Calculations on dissolved K in MoN [Pnma] (rich limits set by the pure elements or spontaneous vacancies, ignoring other compounds) with optB86b-vdW on r2SCAN geometries (remark: the same calculation in r2SCAN missed its lab check; the perfect host can distort, which makes this less sure; this route is in doubt) yield an equilibrium activation energy of diffusion by Mo vacancies, from its most stable site (Mo-rich) of 3.41 eV and an equilibrium activation energy of diffusion by Mo vacancies, from its most stable site (N-rich) of 2.33 eV.